DFT results

GaLaTe$_2$ [R$\bar{3}$m, no. 166]; r2SCAN+rVV10; m$_e$* in the ab plane: 0.44 mₑ; effective electron mass in the c direction: 0.87 mₑ